Calculated properties

Ga3AlN4 in Cm
functional: DFT-r2SCAN
highest phonon frequency: 796 cm-1
highest longitudinal phonon frequency at gamma: 796 cm-1
mean phonon frequency: 448 cm-1
Debye temperature of the mean phonon frequency: 859 K
widest phonon gap: 76 cm-1
zero point energy: 83.3 meV/atom